PET-OMat-S (machine-learned potential) predicts that ScSbSeTe2 (space group Imm2, no. 44) has a formation energy of -0.51 eV/atom.
DFT (LDA) gives HfTa2C3 (space group P-3m1, no. 164) (remark: doubtful: it includes the strain energy of another functional's geometry) a formation energy of -0.81 eV/atom.
vdW-DF-C09 predicts that BiRuO3 (space group R3c, no. 161) has a formation energy of -1.19 eV/atom.
DFT (PBEsol) predicts that SnWO5 (space group Pmc21) has a formation energy of -1.70 eV/atom.
DFT (PBE) gives HfRuN2 (space group P-6m2, no. 187) a formation energy of -0.16 eV/atom.
DFT (PBE) gives CaTa2Pb2 (space group P4/nmm) (remark: doubtful: it includes the strain energy of another functional's geometry) a formation energy of 0.64 eV/atom.
DFT (PBE) predicts that Sc2GaAlSe6 (space group R3, no. 146) has a formation energy of -1.12 eV/atom.
MACE-MPA-0 (machine-learned potential) predicts that Ge2SiC3 (space group P3m1, no. 156) has a formation energy of 0.30 eV/atom.
DFT (PBEsol) gives TiSnS4 (space group P3m1) (remark: doubtful: it includes the strain energy of another functional's geometry) a formation energy of -0.87 eV/atom.
PET-OMAD-S (machine-learned potential) predicts that NbGaC2 (space group P-3m1, no. 164) has a formation energy of 0.31 eV/atom.
rev-vdW-DF2 predicts that TiSn2Se6 (space group P-3m1) (remark: doubtful: it includes the strain energy of another functional's geometry) has a formation energy of -0.57 eV/atom.
DFT (LDA) gives AuLi2AsTe4 (space group P-42m, no. 111) a formation energy of -0.15 eV/atom.
DFT (PBEsol) predicts that Al2Te3 (space group Cc) has a formation energy of -0.37 eV/atom. In the lab, Al2Te3 (phase not stated) shows a formation enthalpy of -0.676 eV/atom (298 K, combustion microbomb calorimetry).
DFT (PBE) gives MoNb2N3 (space group P-3m1) a formation energy of -0.68 eV/atom.
PET-OMat-S (machine-learned potential) gives InSc2BN4 (space group P3m1, no. 156) a formation energy of -0.73 eV/atom.
DFT (PBEsol) predicts that HfZr3S8 (space group Amm2, no. 38) (remark: doubtful: it includes the strain energy of another functional's geometry) has a formation energy of -1.40 eV/atom.
PBE+U predicts that Rb2Fe3ZnF12 (space group C2/m, no. 12) has a formation energy of -2.76 eV/atom.
PET-OMat-S (machine-learned potential) gives IrPtCu6 (space group P-6m2) a formation energy of 0.01 eV/atom.
DFT (LDA) gives YInN2 (space group P4/mmm, no. 123) a formation energy of -1.23 eV/atom.
DFT (PBE) predicts that NbMnC (space group I-4m2, no. 119) (remark: doubtful: it includes the strain energy of another functional's geometry) has a formation energy of -0.11 eV/atom.
DFT (PBE) gives MoSn2 (space group P6_222, no. 180) a formation energy of 0.20 eV/atom.
DFT (PBE) predicts that Li2HgI4 (space group P-42m) has a formation energy of -0.96 eV/atom.
DFT (LDA) predicts that BaSnZr2O6 (space group Pmm2, no. 25) (remark: doubtful: it includes the strain energy of another functional's geometry) has a formation energy of -3.22 eV/atom.
RPBE gives BaSrGa8 (space group C2/m, no. 12) a formation energy of -0.46 eV/atom.
DFT (PBEsol) gives Au2PdIn3Sn6 (space group Cm) a formation energy of -0.12 eV/atom.
DFT (PBE) gives Sr2ZrTiO6 (space group P4/mmm, no. 123) (remark: doubtful) a formation energy of -3.20 eV/atom.
DFT (LDA) gives HfMoZrTiO8 (space group P2) (remark: doubtful: it includes the strain energy of another functional's geometry) a formation energy of -3.20 eV/atom.
DFT (r2SCAN) gives La5YO9 (space group R3, no. 146) (remark: doubtful: it includes the strain energy of another functional's geometry) a formation energy of -3.77 eV/atom.
r2SCAN+SOC gives Cu2AuCl3 (space group P-3m1, no. 164) (remark: doubtful: it includes the strain energy of another functional's geometry) a formation energy of -0.24 eV/atom.
MACE-MPA-0 (machine-learned potential) predicts that Ti3V2Ge3 (space group P6_3/mcm, no. 193) has a formation energy of -0.61 eV/atom.
DFT (r2SCAN) predicts that Fe2PCl (space group P4mm, no. 99) (remark: doubtful: it includes the strain energy of another functional's geometry) has a formation energy of 0.14 eV/atom.
DFT (PBE) predicts that CdZn2Te3 (space group C222_1, no. 20) has a formation energy of -0.46 eV/atom.